First-principles data

Rb2MnO2 (space group Pbcn, #60) by PBE+U -> maximum spin magnetic moment on a single atom 4.480 μ_B
manganese(II) selenide (space group R-3m, #166) by DFT (PBEsol) -> maximum spin magnetic moment on a single atom 4.082 μ_B
ScAu2FeO4 (space group C2/m, #12), under biaxial strain of +1% in the (001) plane by DFT (PBE) -> maximum spin magnetic moment on a single atom 3.823 μ_B, E_strained − E_unstrained 1.360 meV atom⁻¹, mean in-plane stress σ_∥ (positive = tensile) 1.874 GPa
calcium orthovanadate (space group C2/m, #12) by PBE+U -> maximum spin magnetic moment on a single atom 0.000 μ_B
KCoSiO4 (space group Cc, #9) by PBE+U -> maximum spin magnetic moment on a single atom 3.060 μ_B
HfNbVMoO8 (space group Pmmm, #47) by hybrid DFT (HSE06) -> maximum spin magnetic moment on a single atom 1.485 μ_B
Li3Fe3PtO8 (space group R-3m, #166) by hybrid DFT (HSE06) (remark: not the ground state) -> maximum spin magnetic moment on a single atom 4.199 μ_B
Pb2CoAs2O8 (space group C2/m, #12) by PBE+U -> maximum spin magnetic moment on a single atom 2.700 μ_B